1. hcp Ag (P63/mmc), started as hcp: WC density of states N(E) averaged over approximately EF ± 0.2 eV 0.286 states/eV per atom, mean magnitude of the group velocity on the Fermi surface 12.89 10⁵ m/s
2. HfMo₂CN₂ (No. 156): LAK density of states N(E) averaged over approximately EF ± 0.2 eV 0.499 states/eV per atom
3. Bi₃As₅ (No. 160): r2SCAN+SOC (remark: doubtful) density of states N(E) averaged over approximately EF ± 0.2 eV 0.082 states/eV per atom
4. Ta₂Nb₂C₂TeS (No. 25), +2% uniaxial strain along [010]: revPBE density of states N(E) averaged over approximately EF ± 0.2 eV 0.332 states/eV per atom, E_strained − E_unstrained 4.965 meV per atom, uniaxial stress (tension positive) 5.347 GPa
5. WNb (No. 221), at 8 GPa: DFT-PBEsol density of states N(E) averaged over approximately EF ± 0.2 eV 0.532 states/eV per atom, mean magnitude of the group velocity on the Fermi surface 8.901 10⁵ m/s
6. CuSnO2 (Imma): DFT (LDA) (remark: not the ground state) density of states N(E) averaged over approximately EF ± 0.2 eV 0.507 states/eV per atom, maximum local spin moment 0.000 μB
7. 1T-TiSe2 (P-3m1), at 3 GPa: rev-vdW-DF2 density of states N(E) averaged over approximately EF ± 0.2 eV 0.337 states/eV per atom, mean magnitude of the group velocity on the Fermi surface 4.205 10⁵ m/s
8. GeGa₂Se₂Te₂ (No. 119), on the lattice of GeSc2Se2Te2: DFT (LDA) density of states N(E) averaged over approximately EF ± 0.2 eV 0.492 states/eV per atom
9. CoCu3 (Cmmm), +1% uniaxial strain along [100]: BLYP density of states N(E) averaged over approximately EF ± 0.2 eV 0.669 states/eV per atom, mean magnitude of the group velocity on the Fermi surface 3.495 10⁵ m/s, spin polarisation in the vicinity of the Fermi level -50.61 %, maximum local spin moment 1.330 μB
10. HfZr₂TiN₄ (No. 25), -1% biaxial strain in the (001) plane: DFT-PBEsol density of states N(E) averaged over approximately EF ± 0.2 eV 0.261 states/eV per atom, E_strained − E_unstrained 4.329 meV per atom, mean in-plane stress (negative in compression) -6.195 GPa
11. WTiO₄ (No. 187), on the lattice of WMoO4: vdW-DF-C09 (remark: doubtful) density of states N(E) averaged over approximately EF ± 0.2 eV 0.122 states/eV per atom
12. Au₃AgIn (No. 156), -2% biaxial strain in the (0001) plane: DFT (LDA) density of states N(E) averaged over approximately EF ± 0.2 eV 0.331 states/eV per atom, mean in-plane stress (negative in compression) -2.974 GPa
13. ordered GaAs₀.₂Sb₀.₈ (No. 123): SCAN (remark: doubtful) density of states N(E) averaged over approximately EF ± 0.2 eV 0.418 states/eV per atom
14. ordered ReS₁.₅Se₀.₅ (No. 156): DFT-PBE density of states N(E) averaged over approximately EF ± 0.2 eV 0.770 states/eV per atom
15. ZrWTaC₃ (No. 156), on the lattice of TiWTaC3: DFT-PBEsol density of states N(E) averaged over approximately EF ± 0.2 eV 0.313 states/eV per atom
16. NaGaSSe, two-dimensional (2D) nanosheet: DFT (LDA) density of states N(E) averaged over approximately EF ± 0.2 eV 1.260 states/eV per atom
17. Ta₂NbC₃ (No. 174): DFT-r2SCAN density of states N(E) averaged over approximately EF ± 0.2 eV 0.586 states/eV per atom
18. Ni4MnGe3 (I4/mmm), on the lattice of Ni4MnCu3: DFT-PBE density of states N(E) averaged over approximately EF ± 0.2 eV 0.834 states/eV per atom, spin polarisation in the vicinity of the Fermi level -27.85 %, maximum local spin moment 2.665 μB
19. BaSnNb2O6 (P4/mmm), at 10 GPa: rev-vdW-DF2 density of states N(E) averaged over approximately EF ± 0.2 eV 0.296 states/eV per atom
20. La₂MnFeO₆ (No. 148): PBE+U (remark: not the ground state) density of states N(E) averaged over approximately EF ± 0.2 eV 0.213 states/eV per atom, spin polarisation in the vicinity of the Fermi level -100 %, maximum local spin moment 4.041 μB
21. In4GaSb5 (R3m): LAK (remark: doubtful) density of states N(E) averaged over approximately EF ± 0.2 eV 0.016 states/eV per atom
22. W₂Mo (No. 164), +0.75% biaxial strain in the (0001) plane: AM05 density of states N(E) averaged over approximately EF ± 0.2 eV 0.494 states/eV per atom, mean magnitude of the group velocity on the Fermi surface 7.842 10⁵ m/s
23. Pt₅PdGe₂Si (No. 38): DFT-PBE density of states N(E) averaged over approximately EF ± 0.2 eV 0.212 states/eV per atom
24. InBN2 (P-6m2), on the lattice of GaBN2: rSCAN density of states N(E) averaged over approximately EF ± 0.2 eV 0.300 states/eV per atom, mean magnitude of the group velocity on the Fermi surface 3.000 10⁵ m/s
25. YZrS2 (R-3m), at 6 GPa: TPSS density of states N(E) averaged over approximately EF ± 0.2 eV 0.439 states/eV per atom, mean magnitude of the group velocity on the Fermi surface 7.761 10⁵ m/s
26. GaAlNAs (No. 25): PBE+D3(BJ) density of states N(E) averaged over approximately EF ± 0.2 eV 0.159 states/eV per atom, mean magnitude of the group velocity on the Fermi surface 4.648 10⁵ m/s
27. ordered MnS₀.₅Se₀.₅ (No. 156), -0.8% biaxial strain in the (10-10) plane: DFT-PBEsol (remark: not the ground state) density of states N(E) averaged over approximately EF ± 0.2 eV 0.451 states/eV per atom, mean magnitude of the group velocity on the Fermi surface 1.809 10⁵ m/s, spin polarisation in the vicinity of the Fermi level -40.34 %, maximum local spin moment 4.203 μB, E_strained − E_unstrained 0.762 meV per atom, mean in-plane stress (negative in compression) -0.482 GPa
28. RhCo (No. 166), +1.2% biaxial strain in the (11-20) plane: DFT-PBE density of states N(E) averaged over approximately EF ± 0.2 eV 1.474 states/eV per atom, mean magnitude of the group velocity on the Fermi surface 3.427 10⁵ m/s, spin polarisation in the vicinity of the Fermi level -36.11 %, maximum local spin moment 1.939 μB, E_strained − E_unstrained 4.561 meV per atom, mean in-plane stress (negative in compression) 4.808 GPa
29. CaZn₂Pb₂ (No. 129): DFT-r2SCAN density of states N(E) averaged over approximately EF ± 0.2 eV 0.252 states/eV per atom
30. ordered Si₀.₅Sn₀.₅ (No. 13): optB88-vdW density of states N(E) averaged over approximately EF ± 0.2 eV 0.454 states/eV per atom, mean magnitude of the group velocity on the Fermi surface 9.108 10⁵ m/s
31. CrSe (P63mc): DFT-PBEsol density of states N(E) averaged over approximately EF ± 0.2 eV 0.676 states/eV per atom, mean magnitude of the group velocity on the Fermi surface 3.168 10⁵ m/s, spin polarisation in the vicinity of the Fermi level 99.99 %, maximum local spin moment 3.726 μB, relative energy E_rel vs. the NiAs-type polymorph 221.8 meV per atom [lab value: CrSe (phase not stated): ordered moment 2.9 μB (for Cr, in the basal plane, only the component perpendicular to c; non-collinear umbrella structure, total moment is larger, neutron diffraction)]
32. CrFeAl₂Ge₂ (No. 115), +3% biaxial strain in the (100) plane: DFT-PBE density of states N(E) averaged over approximately EF ± 0.2 eV 0.468 states/eV per atom, spin polarisation in the vicinity of the Fermi level -39.53 %, maximum local spin moment 1.750 μB